Calculated properties

Compound  Theory  Isotropic shear modulus [GPa]  Isotropic Young's modulus [GPa]  Isotropic Poisson's ratio  Elastic constant C11 [GPa]  Elastic constant C12 [GPa]  Elastic constant C13 [GPa]  measured
AlTa₄C₃ MAX phase  OFR2  156  386  0.240  453  154  156  shear modulus = 132 GPa (β, 413 MAX phase), Young's modulus = 324 GPa (β, 413 MAX phase), Poisson's ratio = 0.23 (β)